Simulation summary

Ga (R-3m) | rev-vdW-DF2 | mean density of states in a window of roughly ±0.4 eV centred on E_F: 0.275 states/eV per atom
MoNiP2 (P6_3/mmc), neutral native Ni interstitial, 32-atom cell | PBEsol | mean density of states in a window of roughly ±0.4 eV centred on E_F: 0.336 states/eV per atom
zirconium triselenide (ZrSe3) (P2_1/m), La-on-Zr substitution, 12.5% La | r2SCAN+D3(BJ) | mean density of states in a window of roughly ±0.4 eV centred on E_F: 0.301 states/eV per atom
C4NbTa2Ti (Cmmm) | LDA | mean density of states in a window of roughly ±0.4 eV centred on E_F: 0.315 states/eV per atom
AsGa3PSb (P3m1), neutral Ga monovacancy (next to 3 P and 1 Sb), 24-atom cell | revPBE | mean density of states in a window of roughly ±0.4 eV centred on E_F: 0.131 states/eV per atom
Au (Fm-3m) | PBE | mean density of states in a window of roughly ±0.4 eV centred on E_F: 0.325 states/eV per atom | VRH shear modulus G: 18.71 GPa | Young's modulus (Voigt–Reuss–Hill average): 53.72 GPa | elastic stiffness constant C11: 153.1 GPa | elastic stiffness constant C12: 131.5 GPa | elastic stiffness constant C44: 27.02 GPa; vs lab value: shear modulus 27 GPa (polycrystal, pure, annealed), Young's modulus 74.5 GPa (fcc), C11 186 GPa (fcc), C12 162 GPa (fcc), C44 42 GPa (fcc)
AlB2-type HfB2 (P6/mmm), O substituting for B, 1 in 16 | PBEsol | mean density of states in a window of roughly ±0.4 eV centred on E_F: 0.166 states/eV per atom
As3B5GaP3 (P3m1), Pb-on-B substitution (site 3 of 5), 1 in 15 | LAK | mean density of states in a window of roughly ±0.4 eV centred on E_F: 0.063 states/eV per atom
C2NbTa (P-6m2) | PBE | mean density of states in a window of roughly ±0.4 eV centred on E_F: 0.420 states/eV per atom | VRH shear modulus G: 144.1 GPa | Young's modulus (Voigt–Reuss–Hill average): 373.9 GPa | elastic stiffness constant C11: 573.4 GPa | elastic stiffness constant C12: 182.1 GPa | elastic stiffness constant C13: 164.0 GPa
FeB-type HfSi (Pnma), neutral Si-on-Hf antisite, 32-atom cell | PBEsol | mean density of states in a window of roughly ±0.4 eV centred on E_F: 0.350 states/eV per atom
A15 trimolybdenum silicide | PBEsol | mean density of states in a window of roughly ±0.4 eV centred on E_F: 0.504 states/eV per atom
Al4C4TiV7 (Pm), Nb-on-vanadium substitution (site 7 of 7), 14.3% Nb | optB88-vdW | mean density of states in a window of roughly ±0.4 eV centred on E_F: 0.540 states/eV per atom